Computed values

Formula & Space group & System & Method & Remark & Result \\
\hline
V_O defect in amorphous InGaZnO$_{4}$ with a low density of 4.75 g/cm³ & - & - & DFT-r2SCAN & a learned potential made the glass; not checked against measurements & σ$_{sites}$ of the minimum single-hop vacancy hopping barrier, q = +2 0.34 eV \\
cubic BAs & F-43m & interstitial W ($\mathrm{W_{i}}$) & DD-RSH-CAM & - & shortest W–B bond length, q = +2 2.09 Å; shortest W–B bond length, q = +1 2.09 Å; shortest W–B bond length, q = 0 2.07 Å \\
Si(100)-(2×1), with one H on each dimer atom & - & etch step (*Si)2(*SiH)Si(OH) + H2O(g) → (*Si)2Si(OH)2 + *SiH2 (H2O breaking the Si-Si dimer bond), 1.18 nm² cell & HSE06-D3(BJ)//r2SCAN+rVV10 & not checked against measurements & reactant adsorption energy before reaction (negative means binding) -0.43 eV; reaction energy with the separated reactants as the zero of energy -0.98 eV \\
zinc-blende InP & F-43m & Pt on In's site & r2SCAN+rVV10 with HSE06 band edges & - & ZPL position for hole capture by a center of charge -1 0.87 eV; lattice reorganization energy λ (h⁺ capture, initial q = -1) 0.16 eV; average phonon energy for hole capture in charge state -1 21 meV; lower-bound estimate of the Huang–Rhys parameter S for hole trapping in charge state -1 7.4; crossing-point barrier for nonradiative multiphonon hole capture by the center in charge state -1 0.82 eV; 300 K emission peak width (FWHM) for capture of a VBM hole by the -1 charge state 0.22 eV \\